Calculated properties

With DFT-r2SCAN, we obtain for the (100) face of RuScTa2 (Immm) (slab thickness = 9.5 Å) a work function of 3.47 eV.

With DFT-HSE06, we obtain for the (11-20) face of AgAl6CuNi2 (P3m1) (slab thickness = 8.2 Å) a work function of 4.62 eV.

With DFT-PBEsol, we obtain for the (10-10) face of Ni2SnZr (P63/mmc) (slab thickness = 7.3 Å) a work function of 3.99 eV.

Calculations on the (11-20) surface of TiCoAl2 (R-3m) (6.9 Å film) with DFT-r2SCAN yield a work function of 3.83 eV.

With DFT-HSE06, we obtain for the (001) face of Ag4Al7 (C2/m) (slab thickness = 6.6 Å) a work function of 4.11 eV.

Calculations on the (11-20) face of AsSn2Te (R-3m) (slab thickness = 8.4 Å) with WC yield a work function of 4.67 eV.

With HSE12, we obtain for the (10-10) face of Al2Au4CuMg (R-3m) (slab thickness = 3.9 Å) a work function of 4.19 eV.

With r2SCAN+SOC, we obtain for the (110) face of AlPt2Ti (P4/mmm) (slab thickness = 6.0 Å) a work function of 4.56 eV.